DFT results

| Compound | Space group | Case | Theory | Result |
|---|---|---|---|---|
| cubic ZrSr₆O₈ (210) | Fm3̄m, #225 | top layer O, then 2 Sr (out of Sr₂ZrO₂) and O and, on the other side, top layer ZrO₂ (out of Sr₂ZrO₂), then O | r2SCAN | mean surface energy γ 1.08 J m-2; filled surface-state level above E_v 0.83 eV; lowest empty surface level below the bottom of the conduction band 1.12 eV; average tensile surface stress (τ_11 + τ_22)/2 0.5 N/m |
| Ni5P2 | P63cm | (0001) surface, ending in 3 Ni over P and, on the other side, ending in 3 Ni over 2 Ni | r2SCAN | mean surface energy γ 1.73 J m-2; average tensile surface stress (τ_11 + τ_22)/2 1.7 N/m |
| SrPt2Sb2 | P4/nmm | (001) surface, ending in half a plane of Sr over Sb and, on the other side, ending in half a plane of Sr over Pt | r2SCAN | mean surface energy γ 0.99 J m-2; average tensile surface stress (τ_11 + τ_22)/2 -0.5 N/m |
| tetragonal Ru₅Nb₃B₂ (110) | P4/mbm, #127 | top layer a half-occupied layer of Ru, then B and, on the other side, top layer a half-occupied layer of Ru, then Nb₂Ru₂B₂ | r2SCAN | mean surface energy γ 3.03 J m-2; average tensile surface stress (τ_11 + τ_22)/2 2.4 N/m |
| orthorhombic SnCu₃ (010) | Cmcm, #63 | top layer Sn, then Cu, 2 Cu, 2 Cu, Cu, Sn, Sn and Cu and, on the other side, top layer Sn, then Cu, 2 Cu, 2 Cu and Cu | r2SCAN | mean surface energy γ 0.92 J m-2; average tensile surface stress (τ_11 + τ_22)/2 2.5 N/m |
| cubic Al₂₀V₂Gd (110) | Fd3̄m, #227 | top layer GdVAl₅, then 5 Al and, on the other side, top layer 5 Al, then 2 Al | r2SCAN | mean surface energy γ 1.30 J m-2; average tensile surface stress (τ_11 + τ_22)/2 1.4 N/m |
| Ce5C6Br3 | C2/m | (20-1) surface, ending in Ce over C and, on the other side, ending in Br over Br | r2SCAN | mean surface energy γ 0.60 J m-2; average tensile surface stress (τ_11 + τ_22)/2 0.2 N/m |
| trigonal ZnCuLaP₂ (101̄2) | P3m1, #156 | top layer P, then Zn and, on the other side, top layer P, then LaCu | r2SCAN | mean surface energy γ 0.71 J m-2; average tensile surface stress (τ_11 + τ_22)/2 -0.1 N/m |